Simulation summary

[SevenNet-0+D3(BJ) (machine-learned potential)] BaGa2O4 in P6322: ΔHf = -2.29 eV atom⁻¹
[MS0] Sb₂TaVO₈ in Cm: hole effective mass mh* harmonically averaged over directions = 3.434 mₑ
[r2SCAN+D4] Cd3S2Se in Fdd2, Sb substituting for Se, 1 in 4: ΔE_sub = 2.58 eV
[MS0] Pt3Si in Pnma, Au substituting for Pt (10-fold site), 4.17% Au: average DOS within approximately ±0.4 eV of the Fermi level = 0.335 states/eV per atom
[GGA-PBEsol] PdAuCuSn₄ in P2/m: average DOS within approximately ±0.4 eV of the Fermi level = 0.380 states/eV per atom, mixing energy relative to Pd₂CuSn₄ and Au₂CuSn₄ in the R-3m structure = -2.086 meV per atom
[DSH] As₂OSe₂ in C2/m: computed energy band gap = 1.40 eV
[vdW-DF3-opt2] NaLiPbGeCl6 in R3: volume per atom = 25.3 Å3/atom
[r²SCAN] IrCoCu₂Al₆ in P3m1, Mn_Ir, 1 in 4: ΔE_sub = 3.11 eV
[GGA-PBEsol] SrPbScBiO₆ in R3: bulk modulus = 124 GPa
[r2SCAN+SOC] In₂AlN₂P in Pm, Se_P (next to 4 In), 1 in 4: average DOS within approximately ±0.4 eV of the Fermi level = 0.138 states/eV per atom
[GGA-PBEsol] ZnIn₅Te₈ in C2, Fᵢ (q = 0), 28-atom cell: average DOS within approximately ±0.4 eV of the Fermi level = 0.280 states/eV per atom
[GGA-PBEsol] (001) NpSi surface in Cmcm, 6.8 Å film: surface energy per unit area = 1.74 J/m²